Calculated properties

formula & symmetry & case & method & remark & result & measured \\
\hline
Zn8S6SeTe & R3m & - & PET-OMat-S (machine-learned potential) & - & atomic volume 21.7 Å3/atom & - \\
monoclinic ordered Sn0.4Si0.6 & Cm, No. 8 & - & TM & doubtful: it includes the strain energy of another functional's geometry & formation energy from the elements 0.12 eV/atom & - \\
monoclinic SiO2 & C2, No. 5 & - & r²SCAN+D3(BJ)-ATM & - & calculated band gap 6.53 eV & SiO2 (quartz, P3121): band gap = 9.0 eV (approximate) \\
BaSr & P-6m2 & - & DFT (PBEsol) & doubtful & phonon-limited basal-plane resistivity at 300 K 89.04 μΩ cm; phonon-induced electrical resistivity in the c direction at 300 K 81.28 μΩ cm; total EPC strength λ 0.457; mean free path of electrons at 300 K 4.692 nm & - \\
NaSbSe2 & R-3m & +0.75% biaxial strain in the (11-20) plane & WC & - & calculated minimum vertical band gap 0.921 eV & unstrained NaSbSe2 (Fm-3m): band gap = 1.3 eV (298 K, approximate) \\
trigonal PbAl2ZrO6 & P-3m1, No. 164 & - & r²SCAN+rVV10 & - & atomic volume 12.1 Å3/atom & - \\
monoclinic LaHgHfAs3 & P21/m, No. 11 & - & hybrid DFT (HSE06) & - & atomic volume 23.4 Å3/atom & - \\
LiH2N & P-421m & - & rVV10 & - & formation energy from the elements -0.54 eV/atom & LiH2N (I-4): formation enthalpy = -43.5 kcal/mol (298 K) \\
cubic MnCo2Sn & Fm-3m, No. 225 & +3% biaxial strain in the (001) plane, other dimensions held & PBEsol+DMFT & - & largest paramagnetic-state d-shell local moment at long times 3.651 μ_B; highest instantaneous on-site magnetic moment of the d electrons 3.785 μ_B & - \\
rhombohedral InCuSe2 & R-3m, No. 166 & - & rev-vdW-DF2 & doubtful: the pseudopotential, basis or grid may have caused an error & lowest optical phonon frequency at Γ (imaginary shown as negative) 76.98 cm⁻¹ & - \\
Na3TaSe4 & I-42m & - & DFT-LDA & - & electron effective mass m* 1.37 mₑ & - \\
InGeTe2 & R-3m & -1% uniaxial strain along [1-100] & DFT (r2SCAN) & without LO-TO splitting & highest Γ-point phonon frequency 146 cm⁻¹ & - \\
orthorhombic CoPt3O6 & Cmmm, No. 65 & at 4 GPa & DFT (PBEsol) & not the ground state; without LO-TO splitting & highest Γ-point phonon frequency 743 cm⁻¹ & - \\
blue gold (AuIn2) & - & +0.5% biaxial strain in the (110) plane & r²SCAN-L & - & DOS within ~0.2 eV of EF 0.355 states/eV per atom; average vF 11.58 10⁵ m/s; energy difference ΔE with respect to the unstrained lattice -1.560 meV atom⁻¹; average in-plane normal stress (+ tensile, − compressive) 0.296 GPa & - \\
monoclinic ordered AgBSe0.5Te1.5 & C2, No. 5 & - & hybrid DFT (HSE06) & - & calculated band gap 1.82 eV & - \\
orthorhombic Ta3WCo2 & Fmm2, No. 42 & +1.5% biaxial strain in the (001) plane & optB86b-vdW & - & atomic volume 15.1 Å3/atom & - \\